Computed values

* C8H8O4Zn (P-1): r2SCAN + SOC energy separation of the spin-split valence bands 0.00 meV, valence-band spin-splitting coefficient α 0.00 eV Å, SOC-induced conduction-band spin splitting 0.00 meV, spin-splitting coefficient α for conduction electrons 0.00 eV Å
* InMgLiO3 (Imm2, No. 44): r2SCAN + SOC energy separation of the spin-split valence bands 0.00 meV, SOC-induced conduction-band spin splitting 0.00 meV
* Ba2OSe (I-42d, No. 122): r2SCAN + SOC energy separation of the spin-split valence bands 100 meV, valence-band spin-splitting coefficient α 0.42 eV Å, SOC-induced conduction-band spin splitting 0.00 meV
* MgBa2O3 (C2/c, No. 15): r2SCAN + SOC energy separation of the spin-split valence bands 0.00 meV, valence-band spin-splitting coefficient α 0.00 eV Å, SOC-induced conduction-band spin splitting 0.00 meV, spin-splitting coefficient α for conduction electrons 0.00 eV Å
* Ca2TiO(PO4)2 (Cc): r2SCAN + SOC energy separation of the spin-split valence bands 0.00 meV, SOC-induced conduction-band spin splitting 0.00 meV
* Bi2Ba5OTe (P4/mmm, No. 123): r2SCAN + SOC energy separation of the spin-split valence bands 0.00 meV, valence-band spin-splitting coefficient α 0.00 eV Å, SOC-induced conduction-band spin splitting 0.00 meV, spin-splitting coefficient α for conduction electrons 0.00 eV Å
* lanthanum tungsten nitride (R3c, No. 161): r2SCAN + SOC energy separation of the spin-split valence bands 0.00 meV, SOC-induced conduction-band spin splitting 370 meV
* AuSnAsTe3 (P21/m): r2SCAN + SOC energy separation of the spin-split valence bands 0.00 meV, valence-band spin-splitting coefficient α 0.00 eV Å, SOC-induced conduction-band spin splitting 0.00 meV, spin-splitting coefficient α for conduction electrons 0.00 eV Å
* strontium hafnium sulfide (C2/m, No. 12): r2SCAN + SOC energy separation of the spin-split valence bands 0.00 meV, valence-band spin-splitting coefficient α 0.00 eV Å, SOC-induced conduction-band spin splitting 0.00 meV, spin-splitting coefficient α for conduction electrons 0.00 eV Å
* RaNaPS4 (P2_1/m, No. 11): r2SCAN + SOC energy separation of the spin-split valence bands 0.00 meV, valence-band spin-splitting coefficient α 0.00 eV Å, SOC-induced conduction-band spin splitting 0.00 meV, spin-splitting coefficient α for conduction electrons 0.00 eV Å
* CrH2C4PO4 (Cmce, No. 64): r2SCAN + SOC energy separation of the spin-split valence bands 0.00 meV, valence-band spin-splitting coefficient α 0.00 eV Å, SOC-induced conduction-band spin splitting 0.00 meV, spin-splitting coefficient α for conduction electrons 0.00 eV Å
* NpYTl2O6 (Fm-3m, No. 225): r2SCAN + SOC energy separation of the spin-split valence bands 0.00 meV, valence-band spin-splitting coefficient α 0.00 eV Å, SOC-induced conduction-band spin splitting 0.00 meV, spin-splitting coefficient α for conduction electrons 0.00 eV Å
* Ac2CN2S2 (C2/m, No. 12): r2SCAN + SOC energy separation of the spin-split valence bands 0.00 meV, valence-band spin-splitting coefficient α 0.00 eV Å, SOC-induced conduction-band spin splitting 0.00 meV, spin-splitting coefficient α for conduction electrons 0.00 eV Å
* C7H3N3O4 (Pbcn): r2SCAN + SOC energy separation of the spin-split valence bands 0.00 meV, valence-band spin-splitting coefficient α 0.00 eV Å, SOC-induced conduction-band spin splitting 0.00 meV, spin-splitting coefficient α for conduction electrons 0.00 eV Å
* double perovskite MgLa2GeO6: r2SCAN + SOC energy separation of the spin-split valence bands 0.00 meV, valence-band spin-splitting coefficient α 0.00 eV Å, SOC-induced conduction-band spin splitting 0.00 meV, spin-splitting coefficient α for conduction electrons 0.00 eV Å
* K5BrO6 (C2/m, No. 12): r2SCAN + SOC energy separation of the spin-split valence bands 0.00 meV, valence-band spin-splitting coefficient α 0.00 eV Å, SOC-induced conduction-band spin splitting 0.00 meV, spin-splitting coefficient α for conduction electrons 0.00 eV Å
* Zn2Ra2FrF9 (R3m, No. 160): r2SCAN + SOC energy separation of the spin-split valence bands 5 meV, SOC-induced conduction-band spin splitting 0.00 meV
* TiNpTlO6 (P312, No. 149): r2SCAN + SOC energy separation of the spin-split valence bands 430 meV, SOC-induced conduction-band spin splitting 74 meV
* Zn2CdRb2O4 (C2/m, No. 12): r2SCAN + SOC energy separation of the spin-split valence bands 0.00 meV, valence-band spin-splitting coefficient α 0.00 eV Å, SOC-induced conduction-band spin splitting 0.00 meV, spin-splitting coefficient α for conduction electrons 0.00 eV Å
* Ba6PdS5 (C2/m): r2SCAN + SOC energy separation of the spin-split valence bands 0.00 meV, valence-band spin-splitting coefficient α 0.00 eV Å, SOC-induced conduction-band spin splitting 0.00 meV, spin-splitting coefficient α for conduction electrons 0.00 eV Å
* CsLi2(NH2)3 (Cmcm): r2SCAN + SOC energy separation of the spin-split valence bands 0.00 meV, valence-band spin-splitting coefficient α 0.00 eV Å, SOC-induced conduction-band spin splitting 0.00 meV, spin-splitting coefficient α for conduction electrons 0.00 eV Å
* VN3S2Cl2 (P-1): r2SCAN + SOC energy separation of the spin-split valence bands 0.00 meV, valence-band spin-splitting coefficient α 0.00 eV Å, SOC-induced conduction-band spin splitting 0.00 meV, spin-splitting coefficient α for conduction electrons 0.00 eV Å
* ZrPbSiO5 (C2/c, No. 15): r2SCAN + SOC energy separation of the spin-split valence bands 0.00 meV, valence-band spin-splitting coefficient α 0.00 eV Å, SOC-induced conduction-band spin splitting 0.00 meV, spin-splitting coefficient α for conduction electrons 0.00 eV Å
* MgRbH2F (P4/mmm, No. 123): r2SCAN + SOC energy separation of the spin-split valence bands 0.00 meV, valence-band spin-splitting coefficient α 0.00 eV Å, SOC-induced conduction-band spin splitting 0.00 meV, spin-splitting coefficient α for conduction electrons 0.00 eV Å
* MgLiPS4 (I-4, No. 82): r2SCAN + SOC energy separation of the spin-split valence bands 0.00 meV, SOC-induced conduction-band spin splitting 0.00 meV
* Rh2SrP2 (P3_221, No. 154): r2SCAN + SOC energy separation of the spin-split valence bands 11 meV, SOC-induced conduction-band spin splitting 13 meV, spin-splitting coefficient α for conduction electrons 0.29 eV Å
* nitrosyl bromide (P2_1/c, No. 14): r2SCAN + SOC energy separation of the spin-split valence bands 0.00 meV, valence-band spin-splitting coefficient α 0.00 eV Å, SOC-induced conduction-band spin splitting 0.00 meV, spin-splitting coefficient α for conduction electrons 0.00 eV Å
* Cd2Ba5Sb4O2 (C2/m, No. 12): r2SCAN + SOC energy separation of the spin-split valence bands 0.00 meV, valence-band spin-splitting coefficient α 0.00 eV Å, SOC-induced conduction-band spin splitting 0.00 meV, spin-splitting coefficient α for conduction electrons 0.00 eV Å
* Cd4ZnTe5 (R3m): r2SCAN + SOC energy separation of the spin-split valence bands 0.00 meV, SOC-induced conduction-band spin splitting 0.00 meV, spin-splitting coefficient α for conduction electrons 0.13 eV Å
* C12H14O4Zn (Cc, No. 9): r2SCAN + SOC energy separation of the spin-split valence bands 0.00 meV, SOC-induced conduction-band spin splitting 0.00 meV
* LiBaB9O15 (R3c): r2SCAN + SOC energy separation of the spin-split valence bands 0.00 meV, SOC-induced conduction-band spin splitting 0.00 meV
* SnK2As2 (Ibam, No. 72): r2SCAN + SOC energy separation of the spin-split valence bands 0.00 meV, valence-band spin-splitting coefficient α 0.00 eV Å, SOC-induced conduction-band spin splitting 0.00 meV, spin-splitting coefficient α for conduction electrons 0.00 eV Å